DFT results

Crystal  Symmetry  Case  Theory  Result
Nd₂Ru₂GeSi  P4mm  under 4 GPa  PBEsol  DOS within ~0.2 eV of EF 2.410 states/eV per atom; spin polarization around the Fermi energy 70.29 %; maximum local spin moment 3.275 μB
yttrium cobalt platinum boride (Y₂CoPtB)  P4/mmm  under biaxial strain of +1.5% in the (110) plane  r2SCAN  volume per atom 18.7 Å³/atom